## amorphous 3:1:1 indium-gallium-zinc oxide, In atom (bonded to 5 O and 1 H; to 6 O without the defect; 1.85 Å from the defect) at an O vacancy with one H 2.9 Å away (charge -1; as H on metal; the missing O was bonded to 2 In, 1 Ga and 1 Zn; the metals nearest to the vacant site are In at 1.4 Å, Ga at 1.7 Å, In at 2.5 Å, Zn at 2.5 Å and In at 3.6 Å)
LAK on r2SCAN geometries results
remark: such values missed their lab check, which had only other elements; a learned potential made the glass; metals trap two of the electrons, and in HSE06 such forms are almost never as stable as charge +1
¹¹⁵In quadrupolar coupling constant C_Q: 185 MHz

## amorphous 2:1:3 indium-gallium-zinc oxide, In atom (bonded to 6 O at 2.15 to 2.30 Å), defect-free, melt-quenched sample 4
LAK on r2SCAN geometries results
remark: such values missed their lab check, which had only other elements; a learned potential made the glass
¹¹⁵In quadrupolar coupling constant C_Q: 158 MHz

## amorphous In-Ga mixed oxide with a molar In-to-Ga ratio of 2:1, In atom (with a share of the trapped electrons; neighbours O at 2.09, 2.14, 2.22 and 2.40 Å; nearest metal In at 2.76 Å; 2.55 Å from the defect) at interstitial H (charge -1; as a hydroxyl; nearest metals Ga at 2.5 Å, In at 2.5 Å, In at 2.9 Å, In at 2.9 Å and Ga at 2.9 Å)
HSE06 on r2SCAN geometries results
remark: such values missed their lab check, which had only other elements; a learned potential made the glass; metals trap two of the electrons, and in HSE06 such forms are almost never as stable as charge +1; includes a lasting rearrangement of the glass
¹¹⁵In quadrupolar coupling constant C_Q: 362 MHz
quadrupole asymmetry parameter η: 0.63

## amorphous InGaZnO4 of low density (4.75 g/cm³), In atom (bonded to 5 O and 1 H; to 5 O without the defect; 2.25 Å from the defect) at an O vacancy with one H 4.1 Å away (charge +1; as H on metal; the missing O was bonded to 2 Ga and 1 Zn; the metals nearest to the vacant site are Zn at 2.0 Å, Ga at 2.5 Å, Ga at 3.3 Å, In at 3.6 Å and In at 3.7 Å)
HSE06 on r2SCAN geometries results
remark: such values missed their lab check, which had only other elements; a learned potential made the glass; includes a lasting rearrangement of the glass
¹¹⁵In quadrupolar coupling constant C_Q: 154 MHz

## amorphous In-Zn oxide (In:Zn = 2:1), In atom (bonded to 6 O; to 5 O without the defect; 2.56 Å from the defect) at interstitial H (charge +1; as a hydroxyl; nearest metals In at 2.6 Å, Zn at 2.6 Å, In at 2.7 Å, In at 2.7 Å and In at 3.0 Å)
LAK on r2SCAN geometries results
remark: such values missed their lab check, which had only other elements; a learned potential made the glass; includes a lasting rearrangement of the glass
¹¹⁵In quadrupolar coupling constant C_Q: 160 MHz

## amorphous 10:1:1 indium-gallium-zinc oxide, In atom (bonded to 5 O at 2.06 to 2.17 Å), defect-free, melt-quenched sample 7
LAK on r2SCAN geometries results
remark: such values missed their lab check, which had only other elements; a learned potential made the glass
¹¹⁵In quadrupolar coupling constant C_Q: 298 MHz

## amorphous 4:1:1 indium-gallium-zinc oxide, In atom (bonded to 5 O; 3.25 Å from the defect) at interstitial H (charge +1; as a hydroxyl; nearest metals Zn at 2.5 Å, In at 2.6 Å, In at 2.6 Å, In at 3.3 Å and Zn at 3.4 Å)
LAK on r2SCAN geometries results
remark: such values missed their lab check, which had only other elements; a learned potential made the glass
¹¹⁵In quadrupolar coupling constant C_Q: 152 MHz

## amorphous In-Ga-Zn oxide (In:Ga:Zn = 3:2:1), In atom (with a share of the trapped electrons; neighbours O at 2.12, 2.21, 2.22 and 2.34 Å; H at 2.11 Å; nearest metal Ga at 2.53 Å; 1.82 Å from the defect) at an O vacancy holding one H (charge -1; as H on metal; the missing O was bonded to 2 In and 1 Ga; nearest metals Ga at 1.7 Å, In at 1.8 Å, In at 2.2 Å, Ga at 3.1 Å and Ga at 3.4 Å)
HSE06 on r2SCAN geometries results
remark: such values missed their lab check, which had only other elements; a learned potential made the glass; it may ionize in a larger cell; metals trap two of the electrons, and in HSE06 such forms are almost never as stable as charge +1
¹¹⁵In quadrupolar coupling constant C_Q: -323 MHz
quadrupole asymmetry parameter η: 0.68

## amorphous In-Zn mixed oxide with a molar In-to-Zn ratio of 1:1, In atom (bonded to 6 O at 2.09 to 2.31 Å), defect-free, melt-quenched sample 7
LAK on r2SCAN geometries results
remark: such values missed their lab check, which had only other elements; a learned potential made the glass
¹¹⁵In quadrupolar coupling constant C_Q: 134 MHz

## amorphous 3:1:2 indium-gallium-zinc oxide, In atom (bonded to 5 O; 3.95 Å from the defect) at interstitial H (charge -1; as a hydroxyl; nearest metals Ga at 2.4 Å, Ga at 2.5 Å, In at 2.6 Å, In at 2.7 Å and Zn at 3.2 Å)
r²SCAN results
remark: such values missed their lab check, which had only other elements; a learned potential made the glass; it may ionize in a larger cell; metals trap two of the electrons, and in HSE06 such forms are almost never as stable as charge +1
¹¹⁵In quadrupolar coupling constant C_Q: -84 MHz
quadrupole asymmetry parameter η: 0.65

## amorphous In-Zn mixed oxide with a molar In-to-Zn ratio of 5:1, In atom (bonded to 6 O at 2.09 to 2.50 Å), defect-free, melt-quenched sample 6
LAK on r2SCAN geometries results
remark: such values missed their lab check, which had only other elements; a learned potential made the glass
¹¹⁵In quadrupolar coupling constant C_Q: -240 MHz

## amorphous In-Ga mixed oxide with a molar In-to-Ga ratio of 1:1, In atom (bonded to 5 O at 2.05 to 2.21 Å), defect-free, melt-quenched sample 5
r2SCAN with semicore states results
remark: such values missed their lab check, which had only other elements; a learned potential made the glass
¹¹⁵In quadrupolar coupling constant C_Q: 309 MHz

## amorphous In-Ga mixed oxide with a molar In-to-Ga ratio of 1:2, In atom (bonded to 5 O at 2.05 to 2.55 Å), defect-free, melt-quenched sample 8
r2SCAN with semicore states results
remark: such values missed their lab check, which had only other elements; a learned potential made the glass
¹¹⁵In quadrupolar coupling constant C_Q: -322 MHz

## amorphous In-Ga mixed oxide with a molar In-to-Ga ratio of 3:1, In atom (bonded to 6 O at 2.10 to 2.27 Å), defect-free, melt-quenched sample 5
r2SCAN with semicore states results
remark: such values missed their lab check, which had only other elements; a learned potential made the glass
¹¹⁵In quadrupolar coupling constant C_Q: 225 MHz

## amorphous 2:3:1 indium-gallium-zinc oxide, In atom (neighbours O at 2.05, 2.05, 2.14, 2.27 and 2.50 Å; nearest metal Ga at 3.12 Å; 2.28 Å from the defect) at an O vacancy (charge +2; the missing O was bonded to 2 In, 1 Ga and 1 Zn; nearest metals In at 2.3 Å, In at 2.6 Å, Zn at 2.7 Å, Ga at 2.7 Å and In at 3.4 Å)
r²SCAN results
remark: such values missed their lab check, which had only other elements; a learned potential made the glass
¹¹⁵In quadrupolar coupling constant C_Q: -272 MHz
quadrupole asymmetry parameter η: 0.86

## am-In$_2$O$_3$, In atom (bonded to 6 O; 3.50 Å from the defect) at interstitial H (charge +1; as a hydroxyl; nearest metals In at 2.4 Å, In at 2.4 Å, In at 2.5 Å, In at 2.7 Å and In at 3.5 Å)
HSE06 on r2SCAN geometries results
remark: such values missed their lab check, which had only other elements; a learned potential made the glass; the structure isn't a minimum in HSE06
¹¹⁵In quadrupolar coupling constant C_Q: -108 MHz

## amorphous 1:3:2 indium-gallium-zinc oxide, In atom (bonded to 6 O; 3.89 Å from the defect) at an O vacancy holding one H (charge -1; as H on metal; the missing O was bonded to 2 Ga and 2 Zn; nearest metals Ga at 1.8 Å, Zn at 2.2 Å, Ga at 2.4 Å, Zn at 3.3 Å and Ga at 3.6 Å)
r²SCAN results
remark: such values missed their lab check, which had only other elements; a learned potential made the glass; metals trap two of the electrons, and in HSE06 such forms are almost never as stable as charge +1
¹¹⁵In quadrupolar coupling constant C_Q: 223 MHz
quadrupole asymmetry parameter η: 0.33

## amorphous In-Zn mixed oxide with a molar In-to-Zn ratio of 1:2, In atom (bonded to 6 O; 3.38 Å from the defect) at interstitial H (charge -1; as H on metal; nearest metals Zn at 1.6 Å, Zn at 1.9 Å, In at 2.2 Å, Zn at 3.0 Å and In at 3.4 Å)
r²SCAN results
remark: such values missed their lab check, which had only other elements; a learned potential made the glass; usually not the lowest form at this charge
¹¹⁵In quadrupolar coupling constant C_Q: -205 MHz
quadrupole asymmetry parameter η: 0.37

## amorphous In-Ga-Zn oxide (In:Ga:Zn = 1:2:1), In atom (bonded to 5 O; 3.08 Å from the defect) at an O vacancy (charge +2; the missing O was bonded to 1 In, 1 Ga and 1 Zn; nearest metals Ga at 1.9 Å, Zn at 2.1 Å, In at 3.0 Å, In at 3.1 Å and In at 3.4 Å)
LAK on r2SCAN geometries results
remark: such values missed their lab check, which had only other elements; a learned potential made the glass; the structure isn't a minimum in HSE06; includes a lasting rearrangement of the glass; the sign means little, as η is near 1
¹¹⁵In quadrupolar coupling constant C_Q: -185 MHz

## amorphous 1:1:4 indium-gallium-zinc oxide, In atom (bonded to 6 O; 2.48 Å from the defect) at interstitial H (charge +1; as a hydroxyl; nearest metals Zn at 2.4 Å, In at 2.5 Å, Zn at 2.5 Å, In at 2.6 Å and Zn at 2.7 Å)
LAK on r2SCAN geometries results
remark: such values missed their lab check, which had only other elements; a learned potential made the glass; includes a lasting rearrangement of the glass
¹¹⁵In quadrupolar coupling constant C_Q: 248 MHz

## amorphous In-Zn mixed oxide with a molar In-to-Zn ratio of 1:3, In atom (bonded to 5 O at 2.06 to 2.28 Å), defect-free, melt-quenched sample 5
LAK on r2SCAN geometries results
remark: such values missed their lab check, which had only other elements; a learned potential made the glass
¹¹⁵In quadrupolar coupling constant C_Q: -225 MHz

## amorphous In-Zn mixed oxide with a molar In-to-Zn ratio of 1:5, In atom (with a share of the trapped electrons; neighbours O at 2.13, 2.17 and 2.35 Å; nearest metal Zn at 2.64 Å; 2.64 Å from the defect) at interstitial H (charge -1; as a hydroxyl; nearest metals Zn at 2.2 Å, Zn at 2.3 Å, Zn at 2.4 Å, Zn at 2.4 Å and Zn at 2.5 Å)
HSE06 on r2SCAN geometries results
remark: such values missed their lab check, which had only other elements; a learned potential made the glass; metals trap two of the electrons, and in HSE06 such forms are almost never as stable as charge +1; includes a lasting rearrangement of the glass
¹¹⁵In quadrupolar coupling constant C_Q: -432 MHz
quadrupole asymmetry parameter η: 0.18

## amorphous 2:1:1 indium-gallium-zinc oxide, In atom (with a share of the trapped electrons; neighbours O at 2.15 and 2.55 Å; H at 2.34 Å; nearest metal Zn at 2.95 Å; 2.34 Å from the defect) at an O vacancy with one H 3.7 Å away (charge -1; as H on metal; the missing O was bonded to 1 In, 1 Ga and 1 Zn; the metals nearest to the vacant site are In at 2.2 Å, In at 2.6 Å, Ga at 3.3 Å, Zn at 3.6 Å and Ga at 3.8 Å)
LAK on r2SCAN geometries results
remark: such values missed their lab check, which had only other elements; a learned potential made the glass; it may ionize in a larger cell; metals trap two of the electrons, and in HSE06 such forms are almost never as stable as charge +1; includes a lasting rearrangement of the glass
¹¹⁵In quadrupolar coupling constant C_Q: -377 MHz
quadrupole asymmetry parameter η: 0.07

## amorphous In-Ga-Zn oxide (In:Ga:Zn = 5:1:6), In atom (bonded to 6 O; 2.59 Å from the defect) at an O vacancy holding two H (charge +2; as one H on metal and a hydroxyl; the missing O was bonded to 2 In and 1 Ga; nearest metals Ga at 1.8 Å, In at 2.3 Å, In at 2.4 Å, Zn at 3.4 Å and Zn at 3.7 Å)
HSE06 on r2SCAN geometries results
remark: such values missed their lab check, which had only other elements; a learned potential made the glass
¹¹⁵In quadrupolar coupling constant C_Q: -181 MHz